DFT results

## amorphous In-Ga-Zn oxide (In:Ga:Zn = 2:1:3), Ga atom (bonded to 4 O; 3.47 Å from the defect) at interstitial H (charge -1; as H on metal; nearest metals Zn at 1.7 Å, In at 1.9 Å, Zn at 2.9 Å, Zn at 3.4 Å and Ga at 3.5 Å)
r²SCAN results
remark: not checked against measurements; a learned potential made the glass; usually not the lowest form at this charge; includes a lasting rearrangement of the glass; without the cell's charged background, about 0.2 eV higher per unit of positive charge; with the core hole its sign may differ
initial-state chemical shift of the Ga 1s binding energy from its mean in the defect-free film: 0.12 eV
initial-state Ga 1s core-level binding energy shift relative to the same atom in the defect-free structure: -0.03 eV

## low-density a-InGaZnO4 (ρ = 4.75 g/cm³), Ga atom (bonded to 4 O; 3.23 Å from the defect) at an O vacancy holding one H (charge -1; as H on metal; the missing O was bonded to 2 In, 1 Ga and 1 Zn; nearest metals In at 1.7 Å, Ga at 2.0 Å, In at 2.4 Å, Zn at 2.7 Å and Zn at 3.4 Å)
r²SCAN results
remark: not checked against measurements; a learned potential made the glass; it may ionize in a larger cell; metals trap two of the electrons, and in HSE06 such forms are almost never as stable as charge +1; without the cell's charged background, about 0.2 eV higher per unit of positive charge; with the core hole its sign may differ
initial-state chemical shift of the Ga 1s binding energy from its mean in the defect-free film: 0.15 eV
initial-state Ga 1s core-level binding energy shift relative to the same atom in the defect-free structure: -0.06 eV

## amorphous In-Ga-Zn oxide (In:Ga:Zn = 3:1:1), Ga atom (bonded to 5 O; 2.96 Å from the defect) at interstitial H (charge +1; as a hydroxyl; nearest metals In at 2.4 Å, Zn at 2.6 Å, In at 2.6 Å, In at 2.9 Å and Ga at 3.0 Å)
r²SCAN results
remark: not checked against measurements; a learned potential made the glass; without the cell's charged background, about 0.2 eV higher per unit of positive charge; with the core hole its sign may differ
initial-state chemical shift of the Ga 1s binding energy from its mean in the defect-free film: 0.14 eV
initial-state Ga 1s core-level binding energy shift relative to the same atom in the defect-free structure: 0.04 eV

## gallium zinc oxide (amorphous, 2 Ga per 1 Zn), Ga atom (bonded to 4 O; 2.23 Å from the defect) at interstitial H (charge -1; as a hydroxyl; nearest metals Ga at 2.2 Å, Ga at 2.2 Å, Zn at 2.4 Å, Ga at 2.9 Å and Ga at 3.1 Å)
r²SCAN results
remark: not checked against measurements; a learned potential made the glass; metals trap two of the electrons; without the cell's charged background, about 0.2 eV higher per unit of positive charge; with the core hole its sign may differ
initial-state chemical shift of the Ga 1s binding energy from its mean in the defect-free film: 0.12 eV
initial-state Ga 1s core-level binding energy shift relative to the same atom in the defect-free structure: 0.00 eV

## amorphous In-Ga-Zn-O (In:Ga:Zn = 2:3:1), Ga atom (bonded to 5 O; 3.65 Å from the defect) at interstitial H (charge +1; as a hydroxyl; nearest metals Ga at 2.5 Å, Zn at 2.6 Å, Zn at 2.8 Å, In at 2.9 Å and In at 2.9 Å)
r²SCAN results
remark: not checked against measurements; a learned potential made the glass; without the cell's charged background, about 0.2 eV higher per unit of positive charge; with the core hole its sign may differ
initial-state chemical shift of the Ga 1s binding energy from its mean in the defect-free film: 0.24 eV
initial-state Ga 1s core-level binding energy shift relative to the same atom in the defect-free structure: 0.12 eV

## gallium zinc oxide (amorphous, 5 Ga per 1 Zn), Ga atom (bonded to 5 O; 3.80 Å from the defect) at interstitial H (charge -1; as H on metal; nearest metals Ga at 1.7 Å, Ga at 1.8 Å, Ga at 2.8 Å, Ga at 3.0 Å and Ga at 3.6 Å)
r²SCAN results
remark: not checked against measurements; a learned potential made the glass; usually not the lowest form at this charge; includes a lasting rearrangement of the glass; without the cell's charged background, about 0.2 eV higher per unit of positive charge; with the core hole its sign may differ
initial-state chemical shift of the Ga 1s binding energy from its mean in the defect-free film: -0.20 eV
initial-state Ga 1s core-level binding energy shift relative to the same atom in the defect-free structure: -0.55 eV

## amorphous Ga2O3, Ga atom (with a share of the trapped electrons; neighbours O at 1.83, 1.89 and 1.95 Å; nearest metal Ga at 2.52 Å; 1.42 Å from the defect) at an O vacancy (charge 0; the missing O was bonded to 3 Ga; nearest metals Ga at 1.4 Å, Ga at 1.8 Å, Ga at 2.2 Å, Ga at 2.8 Å and Ga at 3.0 Å)
r²SCAN results
remark: not checked against measurements; a learned potential made the glass; with the core hole its sign may differ
initial-state chemical shift of the Ga 1s binding energy from its mean in the defect-free film: 0.24 eV
initial-state Ga 1s core-level binding energy shift relative to the same atom in the defect-free structure: 0.04 eV

## amorphous In-Ga oxide (In:Ga = 1:2), Ga atom (bonded to 5 O; 2.40 Å from the defect) at interstitial H (charge -1; as a hydroxyl; nearest metals Ga at 2.4 Å, Ga at 2.4 Å, Ga at 2.5 Å, In at 2.6 Å and Ga at 3.1 Å)
r²SCAN results
remark: not checked against measurements; a learned potential made the glass; metals trap two of the electrons, and in HSE06 such forms are almost never as stable as charge +1; includes a lasting rearrangement of the glass; without the cell's charged background, about 0.2 eV higher per unit of positive charge; with the core hole its sign may differ
initial-state chemical shift of the Ga 1s binding energy from its mean in the defect-free film: 0.05 eV
initial-state Ga 1s core-level binding energy shift relative to the same atom in the defect-free structure: -0.22 eV

## amorphous Ga-Zn oxide (Ga:Zn = 1:5), Ga atom (bonded to 4 O; 2.37 Å from the defect) at an O vacancy holding one H (charge -1; as H on metal; the missing O was bonded to 1 Ga and 3 Zn; nearest metals Ga at 1.6 Å, Zn at 1.7 Å, Zn at 2.1 Å, Zn at 2.2 Å and Zn at 3.0 Å)
r²SCAN results
remark: not checked against measurements; a learned potential made the glass; it may ionize in a larger cell; metals trap two of the electrons, and in HSE06 such forms are almost never as stable as charge +1; without the cell's charged background, about 0.2 eV higher per unit of positive charge; with the core hole its sign may differ
initial-state chemical shift of the Ga 1s binding energy from its mean in the defect-free film: 0.44 eV
initial-state Ga 1s core-level binding energy shift relative to the same atom in the defect-free structure: -0.02 eV

## indium gallium oxide (amorphous, 1 In per 5 Ga), Ga atom (bonded to 4 O; 3.36 Å from the defect) at an O vacancy (charge 0; the missing O was bonded to 3 Ga; nearest metals Ga at 1.4 Å, Ga at 1.6 Å, Ga at 2.8 Å, Ga at 3.2 Å and Ga at 3.4 Å)
r²SCAN results
remark: not checked against measurements; a learned potential made the glass; with the core hole its sign may differ
initial-state chemical shift of the Ga 1s binding energy from its mean in the defect-free film: 0.11 eV
initial-state Ga 1s core-level binding energy shift relative to the same atom in the defect-free structure: 0.05 eV

## indium gallium oxide (amorphous, 1 In per 1 Ga), Ga atom (bonded to 5 O; 2.90 Å from the defect) at interstitial H (charge -1; as H on metal; nearest metals Ga at 1.5 Å, Ga at 1.7 Å, Ga at 2.9 Å, In at 3.0 Å and In at 3.3 Å)
r²SCAN results
remark: not checked against measurements; a learned potential made the glass; usually not the lowest form at this charge; without the cell's charged background, about 0.2 eV higher per unit of positive charge; with the core hole its sign may differ
initial-state chemical shift of the Ga 1s binding energy from its mean in the defect-free film: -0.07 eV
initial-state Ga 1s core-level binding energy shift relative to the same atom in the defect-free structure: -0.16 eV

## amorphous Ga-Zn oxide (Ga:Zn = 1:1), Ga atom (with a share of the trapped electrons; neighbours O at 1.86, 1.90 and 1.94 Å; nearest metal Ga at 2.49 Å; 3.08 Å from the defect) at interstitial H (charge -1; as a hydroxyl; nearest metals Ga at 2.5 Å, Zn at 2.6 Å, Zn at 2.8 Å, Zn at 2.8 Å and Ga at 3.1 Å)
r²SCAN results
remark: not checked against measurements; a learned potential made the glass; metals trap two of the electrons; includes a lasting rearrangement of the glass; without the cell's charged background, about 0.2 eV higher per unit of positive charge; with the core hole its sign may differ
initial-state chemical shift of the Ga 1s binding energy from its mean in the defect-free film: 0.01 eV
initial-state Ga 1s core-level binding energy shift relative to the same atom in the defect-free structure: 0.03 eV

## amorphous In-Ga-Zn-O (In:Ga:Zn = 1:4:1), Ga atom (bonded to 4 O; 3.72 Å from the defect) at an O vacancy holding one H (charge -1; as H on metal; the missing O was bonded to 1 In, 2 Ga and 1 Zn; nearest metals Ga at 1.7 Å, Zn at 2.1 Å, In at 2.3 Å, Ga at 2.6 Å and Ga at 3.4 Å)
r²SCAN results
remark: not checked against measurements; a learned potential made the glass; metals trap two of the electrons, and in HSE06 such forms are almost never as stable as charge +1; includes a lasting rearrangement of the glass; without the cell's charged background, about 0.2 eV higher per unit of positive charge; with the core hole its sign may differ
initial-state chemical shift of the Ga 1s binding energy from its mean in the defect-free film: 0.48 eV
initial-state Ga 1s core-level binding energy shift relative to the same atom in the defect-free structure: -0.06 eV

## amorphous In-Ga-Zn oxide (In:Ga:Zn = 1:3:2), Ga atom (bonded to 4 O; 2.64 Å from the defect) at an O vacancy (charge +2; the missing O was bonded to 2 Ga and 1 Zn; nearest metals Ga at 1.9 Å, Zn at 2.1 Å, Ga at 2.6 Å, Ga at 3.2 Å and Zn at 3.3 Å)
r²SCAN results
remark: not checked against measurements; a learned potential made the glass; without the cell's charged background, about 0.2 eV higher per unit of positive charge; with the core hole its sign may differ
initial-state chemical shift of the Ga 1s binding energy from its mean in the defect-free film: 0.06 eV
initial-state Ga 1s core-level binding energy shift relative to the same atom in the defect-free structure: 0.14 eV

## amorphous In-Ga-Zn-O (In:Ga:Zn = 1:2:1), Ga atom (bonded to 4 O; 3.99 Å from the defect) at an O vacancy holding one H (charge +1; as H on metal; the missing O was bonded to 1 In, 1 Ga and 1 Zn; nearest metals Zn at 2.0 Å, Ga at 2.0 Å, In at 2.9 Å, Ga at 3.1 Å and Ga at 3.2 Å)
r²SCAN results
remark: not checked against measurements; a learned potential made the glass; without the cell's charged background, about 0.2 eV higher per unit of positive charge; with the core hole its sign may differ
initial-state chemical shift of the Ga 1s binding energy from its mean in the defect-free film: 0.47 eV
initial-state Ga 1s core-level binding energy shift relative to the same atom in the defect-free structure: 0.10 eV

## indium gallium oxide (amorphous, 2 In per 1 Ga), Ga atom (neighbours O at 1.90, 1.90, 1.90 and 1.95 Å; H at 1.72 Å; nearest metal Ga at 2.98 Å; 1.72 Å from the defect) at interstitial H (charge -1; as H on metal; nearest metals Ga at 1.7 Å, In at 1.9 Å, In at 2.9 Å, In at 3.2 Å and Ga at 3.6 Å)
r²SCAN results
remark: not checked against measurements; a learned potential made the glass; usually not the lowest form at this charge; without the cell's charged background, about 0.2 eV higher per unit of positive charge; with the core hole its sign may differ
initial-state chemical shift of the Ga 1s binding energy from its mean in the defect-free film: 0.14 eV
initial-state Ga 1s core-level binding energy shift relative to the same atom in the defect-free structure: -0.02 eV

## gallium zinc oxide (amorphous, 1 Ga per 2 Zn), Ga atom (bonded to 5 O; 3.88 Å from the defect) at interstitial H (charge +1; as a hydroxyl; nearest metals Ga at 2.4 Å, Zn at 2.4 Å, Zn at 2.5 Å, Zn at 2.9 Å and Zn at 3.0 Å)
r²SCAN results
remark: not checked against measurements; a learned potential made the glass; includes a lasting rearrangement of the glass; without the cell's charged background, about 0.2 eV higher per unit of positive charge; with the core hole its sign may differ
initial-state chemical shift of the Ga 1s binding energy from its mean in the defect-free film: 0.32 eV
initial-state Ga 1s core-level binding energy shift relative to the same atom in the defect-free structure: 0.29 eV